Calculated properties

formula & space group & system & theory & quadrupole coupling constant C$_Q$(²⁷Al) [MHz] & net spin within the atom's Voronoi cell [electrons] \\
\hline
aluminium nitride & - & chlorine dopant on a nitrogen site, charge +1, spin 1/2, about Cs symmetry, nucleus: Al with 3 N at 1.85 to 1.87 Å, 1 Cl at 2.46 Å and 2 Al at 2.59 to 2.60 Å, with the most spin & DD-PBE0 on HSE06 geometries & 10.8 & 0.312 \\
α-aluminum(III) oxide & R$\bar{3}$c & oxygen self-interstitial paired with the oxygen self-interstitial, charge +1, spin 1/2, about C1 symmetry, nucleus: Al with 6 O at 1.77 to 1.98 Å, 1.77 Å from the atom with the most spin & PBEsol on HSE06 geometries & -12.6 & -0.003 \\